* a-In-Zn-O (cation ratio In:Zn = 1:3), Zn atom (with a share of the trapped electrons; neighbours O at 1.94 and 2.10 Å; nearest metal Zn at 2.40 Å; 4.4 Å from the defect) at an O vacancy holding one H (charge -1; as H on metal; the missing O was bonded to 2 In and 2 Zn; nearest metals Zn at 1.8 Å, In at 2.0 Å, In at 2.3 Å, Zn at 2.4 Å and Zn at 3.3 Å): LAK on r²SCAN geometries (remark: such values missed their lab check; a learned potential made the glass; it may ionize in a larger cell; metals trap two of the electrons, and in HSE06 such forms are almost never as stable as charge +1) quadrupole coupling C_Q of ⁶⁷Zn 35.2 MHz, field-gradient asymmetry η 0.86
* low-density a-InGaZnO4 model with ρ = 5.53 g·cm⁻³, Zn atom (bonded to 4 O; 3.14 Å from the defect) at interstitial H (charge -1; as H on metal; nearest metals Zn at 1.6 Å, Ga at 2.0 Å, Zn at 3.0 Å, Zn at 3.1 Å and In at 3.2 Å): LAK on r²SCAN geometries (remark: such values missed their lab check; a learned potential made the glass; usually not the lowest form at this charge) quadrupole coupling C_Q of ⁶⁷Zn 29.4 MHz
* amorphous multicomponent oxide with In, Ga and Zn cations in a mole ratio of 1:1:4, Zn atom (bonded to 4 O; 3.55 Å from the defect) at interstitial H (charge -1; as a hydroxyl; nearest metals In at 2.4 Å, Zn at 2.5 Å, In at 2.6 Å, Zn at 2.6 Å and Ga at 3.5 Å): HSE06 on r²SCAN geometries (remark: such values missed their lab check; a learned potential made the glass; it may ionize in a larger cell; metals trap two of the electrons, and in HSE06 such forms are almost never as stable as charge +1) quadrupole coupling C_Q of ⁶⁷Zn 11.1 MHz
* amorphous multicomponent oxide with In, Ga and Zn cations in a mole ratio of 5:1:6, Zn atom (bonded to 5 O; 2.79 Å from the defect) at interstitial H (charge +1; as a hydroxyl; nearest metals Zn at 2.6 Å, Zn at 2.6 Å, In at 2.6 Å, Zn at 2.8 Å and Zn at 2.8 Å): r²SCAN (remark: such values missed their lab check; a learned potential made the glass; includes a lasting rearrangement of the glass) quadrupole coupling C_Q of ⁶⁷Zn -17.3 MHz, field-gradient asymmetry η 0.74
* amorphous In-Ga-Zn oxide (In:Ga:Zn = 2:3:1), Zn atom (neighbours O at 1.93, 2.12 and 2.18 Å; H at 1.56 Å; nearest metal Ga at 3.01 Å; 1.56 Å from the defect) at interstitial H (charge -1; as H on metal; nearest metals Zn at 1.6 Å, Ga at 2.6 Å, Ga at 2.7 Å, Ga at 3.1 Å and Ga at 3.1 Å): r²SCAN (remark: such values missed their lab check; a learned potential made the glass; usually not the lowest form at this charge) quadrupole coupling C_Q of ⁶⁷Zn -41.4 MHz, field-gradient asymmetry η 0.42
* amorphous In-Ga-Zn oxide (In:Ga:Zn = 1:1:2), Zn atom (bonded to 4 O at 1.94 to 2.05 Å), defect-free, quenched sample 4: HSE06 on r²SCAN geometries (remark: such values missed their lab check; a learned potential made the glass) quadrupole coupling C_Q of ⁶⁷Zn 18.9 MHz
* amorphous multicomponent oxide with In, Ga and Zn cations in a mole ratio of 2:2:1, Zn atom (bonded to 4 O at 1.98 to 2.09 Å), defect-free, quenched sample 8: LAK on r²SCAN geometries (remark: such values missed their lab check; a learned potential made the glass) quadrupole coupling C_Q of ⁶⁷Zn 17.2 MHz
* amorphous multicomponent oxide with In, Ga and Zn cations in a mole ratio of 3:1:1, Zn atom (bonded to 5 O; 3.35 Å from the defect) at an O vacancy (charge +2; the missing O was bonded to 2 In and 2 Zn; nearest metals In at 2.0 Å, Zn at 2.3 Å, Zn at 2.3 Å, In at 3.0 Å and Zn at 3.4 Å): r²SCAN (remark: such values missed their lab check; a learned potential made the glass; includes a lasting rearrangement of the glass) quadrupole coupling C_Q of ⁶⁷Zn -14.6 MHz, field-gradient asymmetry η 0.59